Compound, Space group, Case, Method, Remark, Result
breakdown of CHCHCH already adsorbed on rhodium (100) into C2H2* and CH*, -, -, harmonic transition-state theory on rev-vdW-DF2, this method missed its lab check on barriers, "decadic logarithm of the forward rate coefficient in s⁻¹ at 200 °C 4.7; decadic logarithm of the forward rate coefficient in s⁻¹ at 300 °C 6.2; decadic logarithm of the forward rate coefficient in s⁻¹ at 400 °C 7.3; log₁₀(k_−1/s⁻¹), reverse step, per site with θ = 1 for each reacting adsorbate, T = 300 °C -0.9"
amorphous ternary oxide containing gallium and zinc in a mole ratio of 1 to 1, -, "O atom (bonded to 1 Ga and 2 Zn; 2.89 Å from the defect) at an O vacancy (charge 0; the missing O was bonded to 2 Ga and 1 Zn; nearest metals Ga at 1.6 Å, Zn at 1.7 Å, Ga at 2.8 Å, Zn at 3.0 Å and Ga at 3.2 Å)", r2SCAN, such values missed their lab check; a learned potential made the glass, ¹⁷O C_Q 4.57 MHz; quadrupolar asymmetry 0.73
amorphous Ga2O3, -, "O atom (neighbours Ga at 1.79 Å (which has 4 O), Ga at 1.88 Å (5 O), Ga at 1.92 Å (6 O)), defect-free, quenched sample 5, 1 eV broadening, energy scale calibrated to ZnO's measured peak", LAK with a full core hole on r2SCAN geometries, not checked against measurements; a learned potential made the glass, maximum cross-section σ_max of the 1st of 3 O K-edge absorption peaks 1.32 Mb; oxygen K-edge photoabsorption cross section at peak 2 of 3 0.85 Mb; peak absorption cross section σ_peak at the oxygen K edge (3rd peak out of 3) 0.76 Mb
vapor-phase oxidative addition (OA) step MoBr4 + CH4 → MoH(CH3)Br4, -, -, ωB97M-V//ωB97X-D3(BJ), this method missed its lab check on activation energies; the saddle lies below the product, H(TS) − H(separated reactants) at 298 K on the singlet (S = 0) surface 220.7 kJ/mol
amorphous ternary oxide containing gallium and zinc in a mole ratio of 1 to 5, -, "O atom (bonded to 1 Ga and 2 Zn; 3.40 Å from the defect) at an O vacancy (charge 0; the missing O was bonded to 2 Ga and 1 Zn; nearest metals Ga at 1.3 Å, Ga at 1.5 Å, Zn at 2.6 Å, Zn at 3.1 Å and Zn at 3.1 Å)", HSE06 on r2SCAN geometries, such values missed their lab check; a learned potential made the glass, ¹⁷O C_Q 4.18 MHz
WSi2, I4/mmm, migration of the He interstitial, PBEsol on rescaled r2SCAN geometries, not checked against measurements, E_m in the (001) plane (w/o ZPE) 0.69 eV; diffusion barrier in the (001) plane with r2SCAN zero-point correction 0.63 eV
decomposition of SiClI* into SiI* and Cl* over the Mo/Si-terminated (110) facet of MoSi2 in its tetragonal phase, -, -, optB88-vdW//rev-vdW-DF2, not checked against measurements, "reaction energy relative to isolated adsorbed species, without coadsorbate interactions -0.15 eV"
alpha-Al2O3, R-3c, "Mg on Al's site next to a vacancy of Al, in its lowest form at each charge", HSE06, the pair may not be bound; the supercell may bias an open shell's anisotropy; not checked against measurements, "formation energy change ΔE_form at the VBM for defect charge -3 and a -1.5% hydrostatic change in cell volume 262 meV; formation energy change ΔE_form at the VBM for defect charge -3 and a +1.5% hydrostatic change in cell volume -278 meV; change in defect formation energy at -2% biaxial strain in the (001) plane for charge state -3, with the Fermi level at the VBM 147 meV; change in defect formation energy at +2% biaxial strain in the (001) plane for charge state -3, with the Fermi level at the VBM -941 meV; formation energy at -1% strain under [100] uniaxial stress relative to the unstrained crystal, charge state -3, energetically most favourable orientation, Fermi level at the valence band maximum 9 meV; formation energy at +1% strain under [100] uniaxial stress relative to the unstrained crystal, charge state -3, energetically most favourable orientation, Fermi level at the valence band maximum -177 meV"
BH2 adsorbed on Ir(111) precovered with hexafluoroacetylacetonate at 1.9 per nm², -, "1.61 nm² cell, hfac: hexafluoroacetylacetonate", RPBE//rev-vdW-DF2, the same calculation in rev-vdW-DF2 missed its lab check on clean surfaces; the clean surface's cell may differ in width, change in adsorption energy relative to the clean surface (positive = weaker binding) 0.22 eV
CH2N* → HCN* + H* on Si-terminated Mo3Si(110) with 17.7 Si/nm² preadsorbed, -, 1.35 nm² surface supercell, harmonic transition-state theory on RPBE//rev-vdW-DF2, the surface itself rearranges; the layer rearranges into a lower form than its reference; the search may have missed a lower arrangement of the layer, "log₁₀(k_−1/s⁻¹), reverse step, per site with θ = 1 for each reacting adsorbate, T = 300 °C 6.7"
an adatom of Al on free-standing monolayer SnO, -, -, rev-vdW-DF2, the same atoms are lower as another defect; such values missed their lab check, transition level ε(1+/2+) measured from the VBM -0.74 eV; transition level ε(1+/2+) measured down from the CBM 3.79 eV; ε(+2/+1) − E_vac -6.33 eV; transition level ε(0/1+) measured from the VBM 0.92 eV; transition level ε(0/1+) measured down from the CBM 2.13 eV; ε(+1/0) − E_vac -4.67 eV
atomic I adsorbed on Al-terminated Al3Ta(110) precovered with 8.6 C per nm², -, 1.4 nm² cell, r2SCAN+rVV10//rev-vdW-DF2, the same calculation in rev-vdW-DF2 missed its lab check on clean surfaces; the surface itself rearranges; the layer rearranges into a lower form than its reference; the layer has a lower arrangement that the search missed; may include a further rebuilding of the surface, ΔE_ads (negative for stable adsorption) -4.07 eV
IrCl3 adsorbed on Si-terminated IrSi(011) (axes b < a < c) precovered with 3.8 N(CH3)2 per nm², -, 1.57 nm² surface supercell, rev-vdW-DF2, "the layer rearranges into a higher form than its reference, and a lower one may exist; an adsorbed state may be short-lived; it may split as it lands", minimum bond length from adsorbed-species iridium to surface silicon 2.22 Å; nearest-neighbor distance from adsorbate Ir to surface Ir 2.73 Å; minimum bond length from adsorbed-species chlorine to surface silicon 2.18 Å; largest Ir-Cl bond length inside the adsorbate 2.72 Å
bare Au(111), -, "ordered monolayer of the carboxylic acid C12H22O2 (R-COOH → RCOO* + ½ H2, R = undec-10-enyl), 4.58 molecules per nm², 1 per cell", optB88-vdW on rev-vdW-DF2 geometries, not checked against measurements; without the herringbone reconstruction, energy change per molecule on reaction of the gas with the uncoated surface (negative if energy is released) -0.99 eV
gaseous PCl2(OiPr), -, name: dichloro(isopropoxy)phosphine, G0W0@ωB97X-D3(BJ)//ωB97X-D3(BJ), -, "binding energy of occupied level 13, counted from the highest, with levels of like energy grouped 16.2 eV; binding energy of occupied level 14, counted from the highest, with levels of like energy grouped 17.0 eV; binding energy of occupied level 15, counted from the highest, with levels of like energy grouped 19.2 eV"
amorphous ternary oxide containing indium and gallium in a mole ratio of 1 to 1, -, "O atom (bonded to 2 In and 1 Ga; to 2 In and 2 Ga without the defect; 2.91 Å from the defect) at an O vacancy holding two H (charge +2; as one H on metal and a hydroxyl; the missing O was bonded to 2 In and 2 Ga; nearest metals Ga at 2.0 Å, In at 2.3 Å, Ga at 2.3 Å, In at 3.0 Å and In at 3.3 Å)", HSE06 on r2SCAN geometries, such values missed their lab check; a learned potential made the glass, ¹⁷O C_Q 2.91 MHz
an extra Mg atom in amorphous ZrB2, -, "relaxed from the largest voids, mean over sites", r2SCAN, a learned potential made the glass, "Bader charge of Mg at its equilibrium site 1.54 e; V_B(Mg), relaxed site 5.2 Å³; magnetic moment of Mg at rest (not at a saddle point) 0 μB; nearest-neighbor distance of Mg in the relaxed structure 2.27 Å"
a-InGaZnO (In:Ga:Zn = 1:3:2), -, "O atom (neighbours Ga at 1.87 Å (which has 4 O), Ga at 2.05 Å (3 O), In at 2.23 Å (6 O), In at 2.23 Å (6 O); 3.35 Å from the defect) at an O vacancy holding one H (charge -1; as H on metal; the missing O was bonded to 2 Ga and 1 Zn; nearest metals Ga at 1.6 Å, Zn at 1.7 Å, Ga at 1.9 Å, Ga at 2.9 Å and Zn at 3.4 Å)", HSE06 on r2SCAN geometries, "such values missed their lab check; a learned potential made the glass; it may ionize in a larger cell; metals trap two of the electrons, and in HSE06 such forms are almost never as stable as charge +1", ¹⁷O C_Q -2.09 MHz; quadrupolar asymmetry 0.54
rutile GeO2, P42/mnm, "Mo_{Ge}, charge +1, spin 1/2, about D2h symmetry, nucleus: Ge with 6 O at 1.87 to 1.94 Å, 3.47 Å from the atom with the most spin, mean of 4 alike", PBEsol on HSE06 geometries, -, ⁷³Ge NQCC (eQV_zz/h) 16.8 MHz; Voronoi atomic spin population ρ 0.006 electrons
Al(C2H5)F2* dissociation to AlF2* + C2H5* on Ni2Al3(10-11)-Al, -, -, optB88-vdW//rev-vdW-DF2, the same calculation in rev-vdW-DF2 missed its lab check, activation energy (E_a) relative to the adsorbed reactant state 0.57 eV; saddle-point energy with respect to the gaseous reactant -1.91 eV
NiAl, Pm-3m, "dissolved Y, rich limits set by the pure elements or spontaneous vacancies, ignoring other compounds", PBEsol on r2SCAN geometries, the same calculation in r2SCAN missed its lab check; may not be converged with the cell's size; this route is in doubt, "Ni-rich equilibrium activation enthalpy of diffusion via V_Ni, with its most stable site as the zero of energy 6.38 eV; Q (V_Ni mechanism, equilibrium, Al-rich, from the most stable site) 3.02 eV"
clean MgO(100), -, "ordered monolayer of the sulfonic acid C4H10O3S (R-SO3H → RSO3* + H*, R = butyl, H* on a surface anion), molecules packed at 3.79 per nm², 1 to a cell", rev-vdW-DF2, not checked against measurements, "energy change per molecule on reaction of the gas with the uncoated surface (negative if energy is released) -1.93 eV; areal reaction energy ΔE/A (uncoated surface and gas as reference, ΔE < 0 favorable) -7.3 eV/nm²"
gaseous Ga(acac)2, -, name: bis(acetylacetonato)gallium, binary-encounter-Bethe (BEB) theory on G0W0 levels//ωB97X-D3(BJ), not checked against measurements, total electron-impact ionization cross section at 50 eV 32.3 Å²; total electron-impact ionization cross section at 70 eV 34.7 Å²; total electron-impact ionization cross section at 100 eV 34.3 Å²; total electron-impact ionization cross section at 200 eV 28.2 Å²; total electron-impact ionization cross section at 500 eV 17.1 Å²; total electron-impact ionization cross section at 1000 eV 10.6 Å²
amorphous InGaZnO4 (cooled at 3 K/ps), -, "O atom (bonded to 2 Ga and 1 Zn; 3.51 Å from the defect) at interstitial H (charge -1; as a hydroxyl; nearest metals Ga at 2.4 Å, Ga at 2.4 Å, Zn at 2.6 Å, Ga at 3.2 Å and Ga at 3.3 Å)", HSE06 on r2SCAN geometries, "such values missed their lab check; a learned potential made the glass; it may ionize in a larger cell; metals trap two of the electrons, and in HSE06 such forms are almost never as stable as charge +1", ¹⁷O C_Q 5.69 MHz